Calculated properties

junction between AlGaN (Al content 18.75%) and In0.125Al0.375Ga0.5N on Al0.1875Ga0.8125N(10−10) / HSE06+SOC / conduction band offset Ec(In0.125Al0.375Ga0.5N) − Ec(Al0.1875Ga0.8125N): -0.155 eV / calculated bandgap of Al0.1875Ga0.8125N: 3.62 eV / calculated bandgap of In0.125Al0.375Ga0.5N: 3.36 eV
junction between CdSeTe (Te content 87.5%) and CdTe on CdTe(001) / HSE06+SOC / conduction band offset Ec(CdTe) − Ec(CdSe0.125Te0.875): 0.154 eV / valence band offset Ev(CdSe0.125Te0.875) − Ev(CdTe): -0.0287 eV / calculated bandgap of CdSe0.125Te0.875: 1.14 eV / calculated bandgap of CdTe: 1.27 eV
junction between ZnMgS (Zn content 25%) and ZnSe on Zn0.6875Cd0.3125S(110) / HSE06+SOC / conduction band offset Ec(ZnSe) − Ec(Zn0.25Mg0.75S): -0.334 eV / valence band offset Ev(Zn0.25Mg0.75S) − Ev(ZnSe): -1.47 eV / calculated bandgap of Zn0.25Mg0.75S: 4.14 eV / calculated bandgap of ZnSe: 2.33 eV
junction between AlSb and GaSb on GaSb(001) / HSE06+SOC / conduction band offset Ec(GaSb) − Ec(AlSb): -0.420 eV / valence band offset Ev(AlSb) − Ev(GaSb): -0.447 eV / calculated bandgap of AlSb: 1.46 eV / calculated bandgap of GaSb: 0.589 eV [expt.: the interface of GaSb with AlSb: conduction band offset 0.51 eV (in size, (100) face, AlSb on GaSb(100), photoemission), valence band offset 0.4 eV (GaSb's edge is the higher, 300 K)]